## 4H-SiC (space group P63mc), Sc on Si's site next to interstitial F, 4H polytype, charge -2, Cs symmetry
RPBE at r2SCAN's lattice results
average distance between the defect F atom and 2 neighboring Si atoms: 1.916 Å